DFT results

With vdW-DF3-opt1, we obtain for SrPtAl in P-62m, hexagonal (using the CaPtAl cell parameters) a calculated band gap of 0.00 eV.